DFT results

| compound | symmetry | case | functional | temperature of the first symmetry change of the time-averaged structure in molecular dynamics with a universal interatomic potential [K] |
|---|---|---|---|---|
| MnRhPtZn | P4mm | temperature: 1200 | PET-OMat, by heating in classical dynamics | 112 |